Q: What does PET-OMat-S (machine-learned potential) give for MgFeF4 in Cmmm?
A: The K_0 is 92 GPa.

Task: estimate the r2SCAN+rVV10 result for hexagonal NbWSe₂Te₂ in P6̄m2, hexagonal (remark: doubtful).
Answer: mean density of states in a window of roughly ±0.4 eV centred on E_F 0.473 states/eV per atom

Q: What does PBE give for a neutral Ta-on-Al antisite (next to 8 Al, 3 Nb and 1 Ta) in TaNbAl6 in C2/m (24-atom cell, from the pure elements)?
A: The formation enthalpy is 1.76 eV.

Q: What does LDA give for a freestanding sheet of tetragonal In₂AsBi in P4mm, tetragonal (thickness of 2 layers) (remark: doubtful)?
A: The work function φ is 4.17 eV.

Task: estimate the HSE06@PBE result for rhombohedral TlInGeCl₃I₃ in R3m, rhombohedral.
Answer: calculated VBM–CBM gap 0.87 eV

Task: estimate the RPBE result for fcc La(110) surface (d_slab = 10.9 Å).
Answer: mean density of states in a window of roughly ±0.2 eV centred on E_F 1.389 states/eV per atom

Task: estimate the PBEsol result for monoclinic TiWO₄ in Pc, monoclinic.
Answer: volumetric mass density 8.227 g/cm³, ⟨d_NN⟩ 1.995 Å, unit-cell edge length a 4.897 Å, cell parameter along the b axis 4.856 Å, c-axis lattice parameter 5.148 Å and conventional unit cell angle β 102.8 deg

Task: estimate the r2SCAN result for orthorhombic GeS in Pnma.
Answer: calculated VBM–CBM gap 1.30 eV
As measured, it has a band gap of 1.8 eV (300 K).

Task: estimate the PBE result for hexagonal In(0001) surface in P6₃/mmc, hexagonal (d_slab = 19.4 Å).
Answer: mean density of states in a window of roughly ±0.2 eV centred on E_F 0.534 states/eV per atom

Q: What does PW91 give for hexagonal CdTe(101̄0) surface (d_slab = 4.0 Å)?
A: The ionization potential is 5.33 eV.
Experiment gives CdTe (phase not stated) an ionisation energy of 5.78 eV (p-type, quoted as hole affinity).

Task: estimate the PBE result for a neutral Hf antisite on the Zr site in orthorhombic ordered Hf₀.₇₅Zr₀.₂₅N in Cmmm, orthorhombic (biaxial ε_∥ = +0.75% in (001) ({110} in cubic indices), 32 atoms/cell).
Answer: mean density of states in a window of roughly ±0.4 eV centred on E_F 0.293 states/eV per atom

Q: What does PBEsol give for triclinic KNa₃Ba₂Sn₂O₈ in P1, triclinic?
A: The mixing enthalpy with respect to C2/m K₂BaSnO₄ and C2/m Na₂BaSnO₄ is 10.60 meV per atom.